Simulation summary

RPBE + transition-state theory with a kT/h prefactor gives oxygen vacancy near the a-SiO2/a-InGaZnO4 interface (model 2) (1.8 Å into the amorphous SiO2 from interface 1, total charge 0, reaction: Si-Si + HF → Si-F + H-Si) (remark: one path at one site in one model; may include a change elsewhere in the stack; not checked against measurements) a log10(k_rev/s⁻¹) with zero-point energy correction at 125 °C of -24.7 and a log10(k_rev/s⁻¹) with zero-point energy correction at 400 °C of -9.1. RPBE + transition-state theory with a kT/h prefactor predicts that an O-vacancy center near the dielectric/semiconductor interface of HfO2/SiO2/s-Si0.75Ge0.25(001) (strained to Si) (0.7 Å into the amorphous SiO2 from interface 1, the upper (001) face of Si0.75Ge0.25 against SiO2, total charge 0, reaction: Si-Si + H2 → Si-H + H-Si) (remark: one path at one site in one model; not checked against measurements) has a log10(k_rev/s⁻¹) with zero-point energy correction at 125 °C of -13.6 and a log10(k_rev/s⁻¹) with zero-point energy correction at 400 °C of -2.5. r2SCAN + transition-state theory with a kT/h prefactor gives V_O near the HfSiO4/Si(001) interface (0.4 Å into the amorphous HfSiO4 from interface 1, the upper (001) face of Si against HfSiO4, total charge +1, reaction: H in the O vacancy → the vacancy + H on a nearby anion) (remark: one path at one site in one model; the products have a lower arrangement; not checked against measurements) a log10(k_rev/s⁻¹) with zero-point energy correction at 125 °C of 10.4 and a log10(k_rev/s⁻¹) with zero-point energy correction at 400 °C of 11.6. HISS + transition-state theory with a kT/h prefactor predicts that an O vacancy near the interface of amorphous HfO2 on monolayer WS2 (2.1 Å into the amorphous HfO2 from interface 1, total charge +1, reaction: H in the O vacancy → the vacancy + H on a nearby anion) (remark: one path at one site in one model; the products have a lower arrangement; not checked against measurements) has a log10(k_rev/s⁻¹) with zero-point energy correction at 125 °C of 10.2 and a log10(k_rev/s⁻¹) with zero-point energy correction at 400 °C of 11.5. r2SCAN+rVV10 + transition-state theory with a kT/h prefactor gives N_2O≡Si dangling bond near the Si(001)/Si4O5N2 interface (1.9 Å into the amorphous Si4O5N2 from interface 1, total charge 0, reaction: Si• + NH3 → Si-NH2 + H) (remark: one path at one site in one model; the bonds that change differ from those named; the released atom ends up bonded, not free; not checked against measurements) a log10(k_rev/s⁻¹) with zero-point energy correction at 125 °C of -0.5 and a log10(k_rev/s⁻¹) with zero-point energy correction at 400 °C of 5.2. r2SCAN+rVV10 + transition-state theory with a kT/h prefactor gives an O vacancy near the interface of amorphous HfO2 on amorphous InGaZnO4 (1.5 Å into the amorphous HfO2 from interface 2, total charge 0, reaction: the O vacancy + H2 → 2 H on its cations) (remark: one path at one site in one model; not checked against measurements) a log10(k_rev/s⁻¹) with zero-point energy correction at 125 °C of 0.5 and a log10(k_rev/s⁻¹) with zero-point energy correction at 400 °C of 5.8. r2SCAN + transition-state theory with a kT/h prefactor predicts that a Si dangling bond (backed by two Si and one Ge, a centre of the Pb family) near the interface of SiO2 on Si0.75Ge0.25(001) with the in-plane lattice parameter of the Si0.75Ge0.25 fixed to that of Si (0.9 Å into the Si0.75Ge0.25 from interface 1, total charge 0, reaction: Si-H → bare Si + H in a nearby bond) (remark: one path at one site in one model; more than one step, with one saddle converged; the products have a lower arrangement; the same calculation in HSE06 missed its lab check) has a log10(k_rev/s⁻¹) with zero-point energy correction at 125 °C of 6.8 and a log10(k_rev/s⁻¹) with zero-point energy correction at 400 °C of 9.5. HSE06 + transition-state theory with a kT/h prefactor gives near-interface V_O, a-Al2O3 on bixbyite In2O3(001) (1.2 Å into the amorphous Al2O3 from interface 1, total charge +2, reaction: H in the O vacancy + H on a nearby anion → the vacancy + H2) (remark: one path at one site in one model; not checked against measurements) a log10(k_rev/s⁻¹) with zero-point energy correction at 125 °C of 8.0 and a log10(k_rev/s⁻¹) with zero-point energy correction at 400 °C of 10.2.